We ran r²SCAN on HSE06 geometries on a complex of lithium incorporated on the gallium sublattice and scandium incorporated on the gallium sublattice in wurtzite GaN (charge -1, spin 1/2, about C1 symmetry, nucleus: Ga with 4 N at 1.94 to 1.95 Å, 3.51 Å from the atom with the most spin) (remark: the isotropic part lacks core polarization; in a test radical the isotropic part was over 25% off the all-electron value) and found that its gallium-69 contact hyperfine constant is -13.1 MHz and its ⁶⁹Ga anisotropic hyperfine parameter b (A∥ = a + 2b) is 0.52 MHz.